Simulation summary

Compound & Symmetry & System & observed & Functional & Remark & Result \\
\hline
MgSn(AsO4)2 & C2/m, monoclinic & - & - & r2SCAN & - & bulk modulus 78 GPa \\
K2NiF4-type Ba2RuO4 & - & - & - & r2SCAN & - & volume 15 Å³/atom \\
Cu5FeO4 & I-4m2, tetragonal & - & - & HSE06 & - & theoretical band gap 2.3 eV \\
Zn2In2NbN5 & R-3m & - & - & r2SCAN & - & volume 12 Å³/atom \\
PtSi2P4 & Pca21 & - & - & r2SCAN+rVV10 & - & volume 19 Å³/atom \\
MoAl4C3 & P63/mmc, hexagonal & - & - & r2SCAN & - & density 3.73 g/cm³; energy above competing phases 283 meV/atom; cohesive energy 5.31 eV/atom; states at Fermi level 0.38 per eV per atom \\
Mn2GaSi & C2/m, monoclinic & - & - & r2SCAN & - & volume 14 Å³/atom \\
ZrTcO4 & P-421m, tetragonal & - & - & r2SCAN & - & volume 12 Å³/atom \\
CaMn2Fe14O24 & C2/m, monoclinic & - & - & r2SCAN+U & - & formation energy -1.8 eV/atom \\
Ba7Lu3Bi5O24 & P21/m, monoclinic & - & - & r2SCAN & - & density 7.91 g/cm³; energy above competing phases 31 meV/atom; cohesive energy 5.11 eV/atom \\
ErZrSbO5 & P-1, triclinic & - & - & r2SCAN & - & density 6.65 g/cm³; energy above competing phases 32 meV/atom \\
Ta3O & R-3c, rhombohedral & (11-20) surface & - & r2SCAN & - & work function 4.3 eV \\
NaCoMn2S4 & Pmn21, orthorhombic & (230) surface & - & r2SCAN & perhaps lowered by a distortion & surface energy 0.5 J/m2 \\
TlYNbO2 & P1, triclinic & - & - & r2SCAN & - & formation energy -2.3 eV/atom \\
Ga2S3 (digallium trisulfide) & Imm2, orthorhombic & no spin & Ga2S3 (Cc): cohesive energy = 3.92 eV per atom (heats of formation); Ga2S3 (monoclinic, Cc): density = 3.7 g/cm³ (298 K) & r2SCAN+rVV10 & - & density 3.66 g/cm³; cohesive energy 3.87 eV/atom \\
LaTa7O19 (lanthanum heptatantalate) & P-6c2, hexagonal & - & - & r2SCAN & - & density 8.40 g/cm³; energy above competing phases -14 meV/atom; cohesive energy 7.42 eV/atom \\
Bi3S5 & R-3m & - & - & r2SCAN+rVV10 & - & density 6.33 g/cm³; energy above competing phases 139 meV/atom; cohesive energy 3.16 eV/atom; states at Fermi level 0.44 per eV per atom \\
BaCuFeO3 & Pc, monoclinic & - & - & r2SCAN+U & - & theoretical least direct gap 0.92 eV \\
FeCuC & P3m1, trigonal & - & - & r2SCAN & - & density 6.73 g/cm³; energy above competing phases 119 meV/atom; cohesive energy 5.27 eV/atom; states at Fermi level 0.38 per eV per atom \\
KLiLa5MoTc4O18 & Pc, monoclinic & (001) surface & - & r2SCAN & may be polar & surface energy 1.4 J/m2 \\
VW2O6 & P42/mnm & - & - & r2SCAN+U & - & density 8.52 g/cm³; energy above competing phases 8 meV/atom; states at Fermi level 0.18 per eV per atom \\
V8Rh & I4/mmm & double counting: fixed, bands: pbesol, kelvin: 600 & - & PBEsol+DMFT at 600 K with a fixed double counting, paramagnetic & - & paramagnet's gap by DMFT 0.0 eV; mass enhancement by DMFT 1.27; electronic heat capacity coefficient γ by DMFT, per formula unit 34.2 mJ/(mol K²); paramagnet's largest lasting local moment along one axis by DMFT 0.25 μB; largest instantaneous local moment along one axis by DMFT 1.88 μB \\
PrCuO3 & Pnma & - & - & r2SCAN+U & 4f moments left out & net magnetic moment 0.0 μB/atom \\
Na2Co(CO3)2 & R-3 & - & - & r2SCAN+U & - & volume 10 Å³/atom \\